r2SCAN+D3(BJ)-ATM run on trigonal YAgSe₂ in P3̄m1, no. 164 finished: lowest zone-centre optic mode frequency (negative when imaginary) = 45.43 cm^-1, mean electronic dielectric constant ε_∞ = 8.602, long-wavelength index of refraction (isotropic average) = 2.933
r²SCAN run on LiCd2GaO4 in I-42m finished: formation enthalpy = -1.65 eV per atom
AM05 run on tetragonal Ti₄RhPd in P4/mmm, no. 123 (remark: without LO-TO splitting) finished: ω_max(Γ) = 332 cm^-1
r²SCAN run on hexagonal TiIrGe in P6̄m2, no. 187, +0.75% strain applied along the [0001] axis finished: cell volume per atom = 15.0 Å^3/atom
rVV10 run on orthorhombic WOF₃ in Cmcm, no. 63 finished: average DOS within approximately ±0.4 eV of the Fermi level = 0.589 states/eV per atom
HSE run on orthorhombic ScTi₂B₄ in Immm, no. 71 finished: average DOS within approximately ±0.2 eV of the Fermi level = 0.319 states/eV per atom
GGA-PBEsol run on Ti3Rh2Pt in P4/mmm finished: compression modulus = 210 GPa
PET-OMat-S (machine-learned potential) run on orthorhombic Zr₂AuAg in Cmmm, no. 65 finished: formation enthalpy = -0.27 eV per atom